Computed values

Crystal & Space group & Theory & Energy of mixing from V2Rh2In and Nb2Rh2In in the I4/mmm structure [meV/atom] \\
\hline
Nb3VRh4In2 & Amm2 & HSE06 & 18.12 \\